DFT results

| formula | symmetry | case | theory | remark | result | observed |
|---|---|---|---|---|---|---|
| ilmenite-type zinc tin trioxide | - | - | mBJ | - | electron band mass 0.31 mₑ | - |
| Fe7Al | Fm-3m | - | PBEsol | - | formation energy per atom 0.01 eV per atom | - |
| CrRh12Zn3 | P4/mmm | - | r²SCAN | - | computed energy band gap 0.00 eV | - |
| TiNb3Ga4 | Pmm2 | +3% (001) biaxial strain | rev-vdW-DF2 | - | DOS near EF (about ±0.2 eV) 0.475 states/eV per atom | - |
| Sr2In6Ga | P-3m1 | on the lattice of Sr2In6Sn | r²SCAN | doubtful | DOS near EF (about ±0.2 eV) 0.392 states/eV per atom | - |
| ordered Ta1.5Nb0.5Ru | P-1 | - | MACE-MPA-0 (machine-learned potential) | - | G_VRH 73.00 GPa; modulus of elasticity (Hill average) 200.5 GPa; frequency of the highest optical mode at Γ in the computed cell 228.6 1/cm; configurational energy (Amm2 ordering taken as zero) 1.826 meV per atom; Poisson's ratio (Hill) 0.373; longitudinal acoustic velocity (polycrystalline average) 5.086 km/s | - |
| MgTaRu2 | Fm-3m | - | N12 | - | DOS near EF (about ±0.2 eV) 0.755 states/eV per atom; mean Fermi speed 4.028 10⁵ m/s | - |
| Pb3SnSe3Te | Amm2 | - | r²SCAN | doubtful: the gap is so narrow that the bands may be crossed or inverted | computed minimum direct energy gap 0.070 eV | - |
| Ti2PtAl3 | P63/mmc | - | EAM (force field) | doubtful: it relaxed to a cell whose proportions differ from the given one's by over 8% | lowest zone-centre optic mode frequency (negative when imaginary) -58.44 1/cm | - |
| LiH (lithium hydride) | Fm-3m | - | PBEsol+D3(BJ) | - | Poisson's ratio (Hill) 0.068; longitudinal acoustic velocity (polycrystalline average) 11.15 km/s; polycrystalline shear wave velocity 7.593 km/s; Debye temperature ΘD from the average sound velocity 1260 K | Poisson's ratio = 0.086 (polycrystal, 298 K, 7Li isotope, ultrasound), longitudinal speed of sound = 10.15 km/s (polycrystal, 298 K, 7Li isotope, Voigt average of single-crystal constants, ultrasound), transverse speed of sound = 7.18 km/s (polycrystal, 298 K, 6Li isotope, ultrasound), Debye temperature = 953 K (0 to 300 K, calorimetric, 7LiH, average over temperature range) |
| BaPt2P | I41/amd | +3% biaxial strain in the (110) plane | PET-OMat-S (machine-learned potential) | - | strain energy 12.86 meV per atom; average in-plane stress (σxx + σyy)/2 (tensile > 0) 2.618 GPa | - |
| MnCu4Hg5 | P4/mmm | - | AM05 | - | magnetization M 0.39 μB per atom | - |